Simulation summary

1. Au2BaSiS3Se [P1], P1 order with 40% unlike pairs: BEEF-vdW (remark: doubtful: it includes the strain energy of another functional's geometry) energy relative to the P1 order with 50% unlike pairs -0.848 meV/atom